Within r²SCAN+D3(BJ), P at the O position (P_O) (next to 4 Lu) in pyrochlore iridate Ir₂Lu₂O₇ (1 in every 28 substituted) is found to have a substitution energy E_sub of 9.31 eV.
Within PET-OMat-S (machine-learned potential), Zn at the Sn position (Zn_Sn) in cubic BaO₃Sn (1 in every 8 substituted) is found to have a substitution energy E_sub of 3.90 eV.
A (101)-oriented surface of Br₂Cl₄Rb₂Zr in I4/m, No. 87 (11.9 Å thick layer) was studied in HSE06, where its CBM depth below vacuum equals 2.96 eV.
Within PBEsol, Hf₂PdS₆ in P1̄, No. 2 (remark: doubtful) is found to have a harmonic average of the effective mass of holes over crystal directions of 1.090 m0.
Within r2SCAN, Ge₅SSe₅Sn in Pm, No. 6 is found to have a unit cell dimension a of 6.820 Å, a unit-cell parameter b of 3.933 Å and a c of 10.76 Å.
F₁₂Li₄NbSn in C2/m, No. 12 was studied in PBEsol, where its formation energy per atom equals -2.87 eV per atom.
Within HSE06+SOC, In substituting for W in a sheet of WMoSSe3 (1 in 6) (remark: doubtful) is found to have an ionization potential of 5.84 eV.
N at the S position (N_S) in 1T-NbS₂ (1 in every 18 substituted) was studied in r²SCAN+rVV10 (remark: doubtful: it includes the strain energy of another functional's geometry), where its substitution energy E_sub equals 0.81 eV.
Within HSE06, Ni₅O₈ in R3̄m, No. 166 is found to have a highest spin moment of any atom of 1.773 Bohr magnetons.
Within PBEsol, CuSn₂ in Fm3̄m, No. 225 is found to have a formation energy per atom of -0.01 eV per atom.
A neutral Si interstitial in SrRh6Ge3Si in P-6m2 (33-atom cell) was studied in revTPSS, where its D(E) averaged from about 0.4 eV below to about 0.4 eV above E_F equals 0.379 states/eV per atom.
A neutral vacant O site (Va_O) in Cl₄Cs₂O₂U in C2/m, No. 12 (periodic cell with 36 atoms) was studied in HSE06, where its calculated max. energy gap near E_F equals 2.614 eV, its calculated ε(lowest unoccupied) − ε(highest occupied) equals 0.947 eV, its cell spin magnetic moment equals 2 Bohr magnetons and its highest spin moment of any atom equals 1.382 Bohr magnetons.